Calculations on defect chalcopyrite cobalt thiogallate with DFT-r2SCAN yield a mean spins with what they induce (Co) of 3 μB. Calculations on tetragonal Ba₃RhO₅ (barium rhodium oxide) (P4/mbm) with DFT-r2SCAN yield a mean spins with what they induce (Rh) of 3 μB. With DFT-r2SCAN, we obtain for tetragonal Cu₁₀Fe₂Sb₄S₁₃ (I-42m) a mean spins with what they induce (Fe) of 3.89 μB. Calculations on tetragonal Sr-V-Rh compound SrVRh₂ (P4/mmm) with DFT-r2SCAN yield a mean spins with what they induce (V) of 0.73 μB.